DFT results

| compound | symmetry | case | functional | remark | E_f [eV/atom] | experiment |
|---|---|---|---|---|---|---|
| Ge7Si | Pmn21 | - | r2SCAN+SOC | doubtful: it includes the strain energy of another functional's geometry | 0.02 | - |
| AlBa2NbO6 | P4/mmm | - | LDA | doubtful: it includes the strain energy of another functional's geometry | -3.29 | - |
| TiPbO3 | Amm2 | - | r2SCAN | - | -2.58 | TiPbO3 (tetragonal, P4mm): formation enthalpy -1145.2 kJ/mol, or -2.3738 eV/atom (298 K) |
| Mo2AlAuO8 | P2 | - | PW91 | doubtful: it includes the strain energy of another functional's geometry | -1.77 | - |
| FeMoB | Fmmm | - | PBE | - | -0.19 | - |
| BiNaO2 | R-3m | - | LDA | - | -1.15 | - |
| Ni3Fe | Pmmm | - | PET-OMat-S (machine-learned potential) | - | -0.05 | - |
| ZnMgO2 | R-3m | - | PBE | - | -1.91 | - |
| Hf2TaNbC4 | Imma | Imma order with 46% unlike pairs | PBEsol | - | -0.88 | - |
| HgCdSeTe | R3m | - | r2SCAN | - | -0.43 | - |
| MoTaC2 | P4/mmm | - | r2SCAN | - | -0.31 | - |
| GeSi3O8 | C2/m | - | PBE | doubtful: it includes the strain energy of another functional's geometry | -2.27 | - |
| AgCo | Fdd2 | - | PBE | - | 0.42 | - |
| FeNi | R-3m | - | r2SCAN | doubtful: it includes the strain energy of another functional's geometry | 0.00 | - |
| TiTeO4 | Cmmm | - | SevenNet-l3i5 (machine-learned potential) | - | -1.88 | - |
| baddeleyite-type TiO2 | - | - | PBEsol | - | -3.11 | TiO2 (phase not stated): formation enthalpy -939.7 kJ/mol (298.15 K) |